* a-InGaZnO (In:Ga:Zn = 1:4:1), O atom (bonded to 1 In, 2 Ga and 1 Zn; 3.62 Å from the defect) at an O vacancy holding one H (charge +1; as H on metal; the missing O was bonded to 2 Ga and 1 Zn; nearest metals Ga at 1.7 Å, Ga at 2.2 Å, Zn at 2.7 Å, Ga at 2.9 Å and Ga at 3.5 Å): DFT-r2SCAN (remark: such values missed their lab check; a learned potential made the glass) ¹⁷O QCC (C_Q) 5.09 MHz, η_Q 0.73
* a-InGaZnO4 (cooling rate 3 K/ps), O atom (bonded to 3 In and 1 Zn; 3.13 Å from the defect) at an O vacancy (charge +2; the missing O was bonded to 1 In, 1 Ga and 1 Zn; nearest metals In at 2.1 Å, Ga at 2.4 Å, Zn at 2.7 Å, Ga at 3.6 Å and Ga at 3.7 Å): HSE06 on r2SCAN geometries (remark: such values missed their lab check; a learned potential made the glass; includes a lasting rearrangement of the glass; the sign means little, as η is near 1) ¹⁷O QCC (C_Q) -3.17 MHz
* non-crystalline In-Ga oxide of metal composition In:Ga = 1:5, O atom (bonded to 1 In and 2 Ga at 1.82 to 2.21 Å) (the highest in coupling of 3 such), sample 6, generated by quenching, no defect introduced: HSE06 on r2SCAN geometries (remark: such values missed their lab check; a learned potential made the glass) ¹⁷O QCC (C_Q) 6.24 MHz
* non-crystalline In-Zn oxide of metal composition In:Zn = 1:2, O atom (bonded to 1 In and 3 Zn; 2.54 Å from the defect) at an O vacancy with one H 2.6 Å away (charge -1; as H on metal; the missing O was bonded to 2 In and 1 Zn; the metals nearest to the vacant site are Zn at 1.7 Å, In at 1.7 Å, In at 1.9 Å, In at 3.2 Å and Zn at 3.7 Å): HSE06 on r2SCAN geometries (remark: such values missed their lab check; a learned potential made the glass; metals trap two of the electrons, and in HSE06 such forms are almost never as stable as charge +1) ¹⁷O QCC (C_Q) 1.16 MHz
* amorphous In-Zn oxide (In:Zn = 5:1), O atom (bonded to 4 In; 3.71 Å from the defect) at interstitial H (charge -1; as H on metal; nearest metals In at 1.8 Å, In at 2.3 Å, In at 2.4 Å, In at 3.6 Å and In at 3.7 Å): LAK on r2SCAN geometries (remark: such values missed their lab check; a learned potential made the glass; usually not the lowest form at this charge; includes a lasting rearrangement of the glass) ¹⁷O QCC (C_Q) 2.38 MHz
* non-crystalline In-Ga oxide of metal composition In:Ga = 1:2, O atom (bonded to 2 In and 2 Ga at 1.85 to 2.46 Å), sample 7, generated by quenching, no defect introduced: HSE06 on r2SCAN geometries (remark: such values missed their lab check; a learned potential made the glass) ¹⁷O QCC (C_Q) -3.48 MHz
* amorphous Ga-Zn oxide (Ga:Zn = 1:1), O atom (bonded to 1 Ga and 2 Zn; 2.19 Å from the defect) at interstitial H (charge -1; as a hydroxyl; nearest metals Zn at 2.4 Å, Zn at 2.4 Å, Zn at 2.6 Å, Zn at 2.7 Å and Zn at 3.2 Å): DFT-r2SCAN (remark: such values missed their lab check; a learned potential made the glass; metals trap two of the electrons; includes a lasting rearrangement of the glass) ¹⁷O QCC (C_Q) 4.63 MHz, η_Q 0.33
* a-InGaZnO (In:Ga:Zn = 1:2:1), O atom (bonded to 2 Ga and 1 Zn; 2.45 Å from the defect) at an O vacancy holding two H (charge 0; as two H on metals; the missing O was bonded to 2 Ga and 1 Zn; nearest metals Zn at 1.7 Å, Ga at 1.9 Å, Ga at 2.1 Å, Ga at 3.1 Å and Zn at 3.3 Å): DFT-r2SCAN (remark: such values missed their lab check; a learned potential made the glass) ¹⁷O QCC (C_Q) -4.85 MHz, η_Q 0.86
* non-crystalline In-Ga oxide of metal composition In:Ga = 2:1, O atom (of a hydroxyl; neighbours In at 2.19 Å (which has 6 O), In at 2.20 Å (6 O), In at 2.34 Å (4 O); H at 0.974 Å; 0.97 Å from the defect) at interstitial H (charge -1; as a hydroxyl; nearest metals In at 2.5 Å, Ga at 2.6 Å, In at 2.6 Å, In at 2.7 Å and In at 3.3 Å): DFT-r2SCAN (remark: such values missed their lab check; a learned potential made the glass; metals trap two of the electrons, and in HSE06 such forms are almost never as stable as charge +1) ¹⁷O QCC (C_Q) -5.63 MHz, η_Q 0.57
* non-crystalline Ga-Zn oxide of metal composition Ga:Zn = 2:1, O atom (bonded to 2 Ga and 1 Zn; 2.10 Å from the defect) at an O vacancy holding two H (charge +2; as one H on metal and a hydroxyl; the missing O was bonded to 2 Ga and 1 Zn; nearest metals Ga at 1.7 Å, Zn at 2.0 Å, Ga at 2.5 Å, Zn at 2.9 Å and Ga at 3.1 Å): LAK on r2SCAN geometries (remark: such values missed their lab check; a learned potential made the glass; includes a lasting rearrangement of the glass) ¹⁷O QCC (C_Q) 3.58 MHz
* a-InGaZnO (In:Ga:Zn = 2:1:3), O atom (bonded to 2 In, 1 Ga and 1 Zn; 3.35 Å from the defect) at an O vacancy holding one H (charge -1; as H on metal; the missing O was bonded to 2 In and 2 Zn; nearest metals Zn at 1.7 Å, In at 1.8 Å, Zn at 2.0 Å, In at 2.4 Å and In at 3.5 Å): LAK on r2SCAN geometries (remark: such values missed their lab check; a learned potential made the glass; it may ionize in a larger cell; metals trap two of the electrons, and in HSE06 such forms are almost never as stable as charge +1) ¹⁷O QCC (C_Q) 3.10 MHz
* a-InGaZnO (In:Ga:Zn = 3:2:1), O atom (bonded to 1 In and 2 Ga; 2.54 Å from the defect) at an O vacancy (charge 0; the missing O was bonded to 1 In, 1 Ga and 1 Zn; nearest metals Zn at 2.1 Å, In at 2.3 Å, Ga at 2.5 Å, Ga at 2.6 Å and Zn at 3.2 Å): HSE06 on r2SCAN geometries (remark: such values missed their lab check; a learned potential made the glass) ¹⁷O QCC (C_Q) 3.58 MHz
* non-crystalline In-Zn oxide of metal composition In:Zn = 2:1, O atom (neighbours Zn at 2.01 Å (which has 4 O), In at 2.11 Å (5 O), In at 2.11 Å (6 O); 2.48 Å from the defect) at an O vacancy with one H 3.8 Å away (charge -1; as H on metal; the missing O was bonded to 3 In and 1 Zn; the metals nearest to the vacant site are Zn at 1.8 Å, In at 1.8 Å, In at 2.2 Å, Zn at 2.9 Å and In at 3.2 Å): DFT-r2SCAN (remark: such values missed their lab check; a learned potential made the glass; it may ionize in a larger cell; metals trap two of the electrons, and in HSE06 such forms are almost never as stable as charge +1; the sign means little, as η is near 1) ¹⁷O QCC (C_Q) -3.82 MHz, η_Q 0.95
* amorphous Ga-Zn oxide (Ga:Zn = 1:2), O atom (bonded to 1 Ga and 2 Zn at 1.84 to 1.90 Å), defect-free, quenched sample 5: HSE06 on r2SCAN geometries (remark: such values missed their lab check; a learned potential made the glass) ¹⁷O QCC (C_Q) 4.03 MHz
* a-InGaZnO (In:Ga:Zn = 1:3:2), O atom (bonded to 1 In, 1 Ga and 2 Zn; 2.92 Å from the defect) at interstitial H (charge -1; as a hydroxyl; nearest metals Ga at 2.4 Å, Zn at 2.4 Å, In at 2.7 Å, Ga at 3.0 Å and Ga at 3.0 Å): HSE06 on r2SCAN geometries (remark: such values missed their lab check; a learned potential made the glass; metals trap two of the electrons, and in HSE06 such forms are almost never as stable as charge +1) ¹⁷O QCC (C_Q) -2.62 MHz
* amorphous In-Ga-Zn oxide (In:Ga:Zn = 2:3:1), O atom (bonded to 1 In and 3 Ga; 3.67 Å from the defect) at an O vacancy (charge +2; the missing O was bonded to 2 In, 1 Ga and 1 Zn; nearest metals In at 2.1 Å, Ga at 2.2 Å, In at 2.3 Å, Zn at 2.6 Å and In at 3.2 Å): HSE06 on r2SCAN geometries (remark: such values missed their lab check; a learned potential made the glass) ¹⁷O QCC (C_Q) 2.11 MHz
* non-crystalline Ga-Zn oxide of metal composition Ga:Zn = 5:1, O atom (bonded to 2 Ga and 1 Zn at 1.81 to 1.98 Å), sample 6, generated by quenching, no defect introduced: DFT-r2SCAN (remark: such values missed their lab check; a learned potential made the glass) ¹⁷O QCC (C_Q) 4.74 MHz, η_Q 0.25
* amorphous Ga2O3, O atom (bonded to 3 Ga; 3.46 Å from the defect) (the lower in coupling of 2 such) at interstitial H (charge +1; as a hydroxyl; nearest metals Ga at 2.4 Å, Ga at 2.4 Å, Ga at 2.5 Å, Ga at 2.5 Å and Ga at 2.6 Å): LAK on r2SCAN geometries (remark: such values missed their lab check; a learned potential made the glass) ¹⁷O QCC (C_Q) 4.73 MHz
* non-crystalline Ga-Zn oxide of metal composition Ga:Zn = 1:5, O atom (bonded to 1 Ga and 3 Zn; 2.61 Å from the defect) at an O vacancy (charge +2; the missing O was bonded to 5 Zn; nearest metals Zn at 2.3 Å, Zn at 2.3 Å, Zn at 2.4 Å, Zn at 2.6 Å and Zn at 2.7 Å): DFT-r2SCAN (remark: such values missed their lab check; a learned potential made the glass; includes a lasting rearrangement of the glass) ¹⁷O QCC (C_Q) -2.72 MHz, η_Q 0.70
* non-crystalline In-Zn oxide of metal composition In:Zn = 1:1, O atom (bonded to 2 In and 2 Zn; 3.63 Å from the defect) at an O vacancy (charge 0; the missing O was bonded to 1 In and 3 Zn; nearest metals In at 1.5 Å, Zn at 1.9 Å, Zn at 2.2 Å, Zn at 2.9 Å and Zn at 3.3 Å): LAK on r2SCAN geometries (remark: such values missed their lab check; a learned potential made the glass) ¹⁷O QCC (C_Q) -1.10 MHz
* non-crystalline In-Ga oxide of metal composition In:Ga = 3:1, O atom (bonded to 2 In and 1 Ga; 3.19 Å from the defect) at an O vacancy (charge +2; the missing O was bonded to 3 In; nearest metals In at 2.2 Å, In at 2.3 Å, In at 2.4 Å, Ga at 3.6 Å and Ga at 3.8 Å): DFT-r2SCAN (remark: such values missed their lab check; a learned potential made the glass; includes a lasting rearrangement of the glass) ¹⁷O QCC (C_Q) 4.78 MHz, η_Q 0.29
* a-InGaZnO (In:Ga:Zn = 10:1:1), O atom (bonded to 3 In and 1 Ga; to 2 In and 1 Ga without the defect; 2.65 Å from the defect) at interstitial H (charge -1; as H on metal; nearest metals In at 1.9 Å, In at 2.2 Å, Ga at 2.9 Å, Zn at 2.9 Å and In at 3.1 Å): DFT-r2SCAN (remark: such values missed their lab check; a learned potential made the glass; usually not the lowest form at this charge) ¹⁷O QCC (C_Q) 2.57 MHz, η_Q 0.36
* amorphous In-Ga-Zn oxide (In:Ga:Zn = 4:1:1), O atom (bonded to 3 In and 1 Ga; 3.29 Å from the defect) at an O vacancy holding one H (charge +1; as H on metal; the missing O was bonded to 2 In, 1 Ga and 1 Zn; nearest metals Ga at 1.9 Å, In at 2.3 Å, Zn at 2.5 Å, In at 2.7 Å and In at 3.9 Å): HSE06 on r2SCAN geometries (remark: such values missed their lab check; a learned potential made the glass) ¹⁷O QCC (C_Q) 2.91 MHz